Simulation summary

r2SCAN+rVV10 gives the band of the symmetric Rh-N stretch of NH2 bonded to two Rh (2 modes per cell) at the reacting site after the step N2H4 → NH2* + NH2* (N2H4 dissociates at its N-N bond) on pristine Rh(111) slab (in-plane cell area of 1.0 nm²) (remark: such values missed their lab check in r2SCAN+rVV10; the product may have lower forms) a harmonic freq. (intensity-weighted avg.) of 513 cm^-1 and a harmonic frequency with H replaced by D of 484 cm^-1.
PBEsol predicts that the band of the Si-O stretch of O bonded to Mo and Si (mixed with the rock of CH3 bonded to N; one mode per cell) at the reacting site after the step O-H* + Mo(NtBu)2(NMe2)2 → O-Mo(NtBu)2(NMe2)* + HNMe2 on α-cristobalite SiO2(101) with a single-silanol density of 4.9 nm⁻² (in-plane cell area of 1.6 nm²) (remark: such values missed their lab check in r2SCAN+rVV10; the product may have lower forms) has a harmonic frequency ω of 1036 cm^-1.